Calculated properties

ZrO$_2$ in Pca2$_1$, No. 29, S$_{\mathrm{O}}$ center, Wyckoff position 4a (0.13, 0.43, 0.36); r2SCAN with HSE06 band edges; unpaired-spin count for q = +4: 0.00; unpaired-spin count for q = +2: 0.00; unpaired-spin count for q = 0: 0.00; unpaired-spin count for q = -2: 0.00; unpaired-spin count for q = -3: 1
K$_3$Dy$_2$YTe$_6$ in C2/m, No. 12, dysprosium–yttrium anti-site defect pair, charge: 0; r2SCAN+rVV10; swap energy ΔE$_{swap}$ for two nearby atoms: 0.00 eV
Sc$_6$RhTe$_2$ in P$\bar{6}$2m, No. 189, (11$\bar{2}$0) surface plane, Sc-terminated, with 2 Sc and RhTe$_2$ beneath; r2SCAN; workfunction: 3.29 eV
Ba$_2$La$_2$ZnW$_2$O$_{12}$ in R$\bar{3}$, No. 148, (01$\bar{1}$2) surface plane, O-terminated, with La beneath; r2SCAN; surface relaxation Δz of the outer O atoms (relative to the slab center, outward positive): -0.20 Å
ordered Hf$_{0.75}$Ti$_{0.25}$N in Pm$\bar{3}$m, No. 221, dilute Cu impurity; r2SCAN (remark: it replaces Ti; with a chemical potential of -2.13 eV for the replaced atom); enthalpy of dissolution of the solute from its elemental form: 0.98 eV
Ti$_6$ON$_2$ in P$\bar{3}$1m, No. 162, (0001) surface plane, terminated by 3 Ti, with ON$_2$ beneath; r2SCAN; workfunction: 4.86 eV
Mg$_4$CuGa in I422, No. 97, (101) surface plane, Mg-terminated, with Ga beneath and, on the other side, Mg-terminated, with Cu beneath; r2SCAN; avg. surface energy γ$_s$: 0.89 J/m²; half the trace of the mean surface stress tensor (tensile positive): 1.1 N/m
sapphire (Al$_2$O$_3$), F$_{\mathrm{O}}$–La$_{\mathrm{Al}}$ pair; r2SCAN (remark: some electrons of F_O–La_Al(-2) may be the host's own); charge-state transition level (-/2-) referenced to the VBM: 6.60 eV